Computed values

| Crystal | Space group | Theory | Result |
|---|---|---|---|
| KAcAu2As2 | P-3m1 | r2SCAN+rVV10 | cell volume per atom 26.0 Å³ per atom |
| RbMoO3(IO3) | Pna21 | r²SCAN | electron density-of-states effective mass 5.7 m_0; effective conduction band density of states (300 K) 3.4e+20 cm⁻³; energy separation to the next conduction band 0.00 eV; hole effective mass m_p* 4.6 m_0; density of states effective mass of holes 5.3 m_0; N_V (300 K) 3e+20 cm⁻³ |